First-principles data

formula  case  method  remark  isotropic ⁴⁵Sc hyperfine coupling a [MHz]  axial ⁴⁵Sc hyperfine coupling b (A∥ = a + 2b) [MHz]
baddeleyite-type HfO2  La-Sc pair (La_Hf–Sc_Hf), charge -1, spin 1/2, about C1 symmetry, nucleus: Sc with 7 O at 2.03 to 2.63 Å, part of the defect, 2.04 Å from the atom with the most spin  PBEsol on HSE06 geometries  transition-metal guests' couplings missed their lab check; this charge is never the stable one  -7.31  0.97